First-principles data

* Al7P5As2 in Cm, no. 8, In on the Al site (site 6 of 7), 1 in every 21 substituted: r²SCAN+D3(BJ) substitution energy 0.75 eV
* AuCu4Sn3 in Pmm2, no. 25: DFT-r2SCAN density of states within about 0.4 eV of the Fermi level 0.396 states/eV per atom
* In3GaNAs3 in P1, no. 1, Pb on the Ga site, 1 in every 4 substituted: HSE12 density of states within about 0.4 eV of the Fermi level 0.080 states/eV per atom
* (001) CuMnBiSe3 surface in P21/m, no. 11, slab thickness = 16.5 Å: r²SCAN+rVV10 (remark: not the ground state) largest spin moment on one atom 4.493 μB
* ScZr3Ru4 in R-3m, no. 166, Mg on the Sc site, 1 in every 4 substituted: GAM density of states within about 0.4 eV of the Fermi level 0.383 states/eV per atom
* NiSbTe in P213, (110) surface, 8.9 Å film: r²SCAN+rVV10 surface energy 0.87 J/m2
* SrZrGe2O7 in C2, no. 5, Al on the Ge site, 1 in every 6 substituted: DFT-HSE06 computed widest gap near the Fermi level 3.779 eV, computed gap between filled and empty levels 2.100 eV, net spin moment of the cell 1 μB, largest spin moment on one atom 0.761 μB
* BaPd2Sn2 in P4/nmm, no. 129: r²SCAN+D3(BJ)-ATM volume 24.2 Å³/atom
* TaNb3V2C3 in P3m1, neutral Nb-on-Ta antisite, 36-atom cell, from the pure elements: GAM (remark: doubtful: it includes the strain energy of another functional's geometry) formation energy 0.17 eV
* (001) In2HfO5 surface in Cmcm, no. 63, slab thickness = 10.7 Å: DFT-HSE06 electron affinity 3.30 eV
* BaVS3 (barium vanadium sulfide) in C2221, no. 20, (110) surface plane, slab thickness = 5.7 Å: DFT-HSE06 electron affinity 2.76 eV
* Ba8Sr6Ir in R-3, no. 148, neutral C at an interstitial site, 30-site supercell: DFT-PBEsol density of states within about 0.4 eV of the Fermi level 1.194 states/eV per atom
* AgRa2ReO6 in Fm-3m, no. 225: HSEsol computed band gap 2.13 eV
* yuanjiangite (AuSn), Ir on the Sn site, 1 in every 16 substituted: r²SCAN+rVV10 density of states within about 0.4 eV of the Fermi level 0.381 states/eV per atom
* Ti4AlN3 in P63/mmc, S substituting for N (site 2 of 2), 4.17% S: DFT-r2SCAN largest spin moment on one atom 0.060 μB
* VTaNbC3 in P3m1, no. 156, Hf on the vanadium site (site 1 of 2), 25% Hf doping: DFT-r2SCAN density of states within about 0.4 eV of the Fermi level 0.368 states/eV per atom
* Pd2Ni2SnGe in P-1, no. 2: MACE-MPA-0 (machine-learned potential) shear modulus (Hill average) 23.74 GPa, Young's modulus (Hill average) 67.25 GPa, highest zone-centre vibration of the computed cell 265.9 cm⁻¹, energy of mixing from PdNiSn and PdNiGe in the P21/m structure 35.47 meV/atom, Poisson's ratio (Hill average) 0.417, longitudinal speed of sound in a polycrystal 4.179 km/s
* Mg12CSe11 in P1, no. 1, near configuration: DFT-PBEsol net spin moment of the cell 4 μB, largest spin moment on one atom 1.201 μB
* Ag9Cu in P4/mmm, no. 123: DFT (LDA) computed band gap 0.00 eV
* ScZnCrO4 in Imma, no. 74, neutral Sc on the Zn site, 28-atom cell, chemical potentials of the pure elements: vdW-DF-C09 (remark: doubtful: it includes the strain energy of another functional's geometry) formation energy -3.16 eV
* LaPtAuSi2 in P4/nmm, (100) surface, 6.5 Å film: DFT-r2SCAN density of states within about 0.2 eV of the Fermi level 0.501 states/eV per atom
* Y2CS in R-3m, neutral S interstitial, 28-atom cell: DFT-r2SCAN largest shift of a host atom 1.154 Å
* LaYBi2 in R-3m, no. 166, P on the Bi site, 1 in every 14 substituted: SevenNet-l3i5 (machine-learned potential) substitution energy -1.23 eV
* Ge10Si5C in Pm, no. 6, Al on the Ge site (site 3 of 10), 1 in every 20 substituted: HSEsol density of states within about 0.4 eV of the Fermi level 0.085 states/eV per atom
* (10-10) LaPdHg surface in P-62m, no. 189, slab thickness = 6.7 Å: DFT-r2SCAN (remark: doubtful) density of states within about 0.2 eV of the Fermi level 0.698 states/eV per atom
* (11-20) Ag3Al4 surface in R-3m, no. 166, slab thickness = 7.4 Å: DFT-r2SCAN surface energy 1.00 J/m2
* RbK2BiI6 in R3, no. 146, Sn on the Bi site, 1 in every 4 substituted: DFT-HSE06 lattice constant a 8.772 Å, lattice constant c 22.90 Å, mean distance from the doped site to its 6 nearest neighbours 3.027 Å, change in volume per atom -0.506 %
* InBi2Te4 in R-3m, sheet, 1 layer: HSE06+D3(BJ) density of states within about 0.2 eV of the Fermi level 0.424 states/eV per atom
* TaMoCo4Pt2 in Amm2, no. 38, neutral Mo on the Ta site, 32-site supercell: DFT-PBEsol density of states within about 0.4 eV of the Fermi level 0.902 states/eV per atom, spin polarisation near the Fermi level -6.37 %, net spin moment of the cell 4.411 μB, largest spin moment on one atom 0.404 μB
* Be3ZnTe4 in P-43m, no. 215, S on the Te site, 1 in every 32 substituted: DFT-r2SCAN lattice constant a 5.752 Å, mean distance from the doped site to its 4 nearest neighbours 2.251 Å, change in volume per atom -1.215 %
* Ag2TcI6 in R-3, neutral Li interstitial, 36-atom cell, from the pure elements: r²SCAN+rVV10 formation energy -2.10 eV
* (110) wolframite-type scandium tantalate surface, slab thickness = 3.7 Å: DFT-PBEsol ionization energy 6.91 eV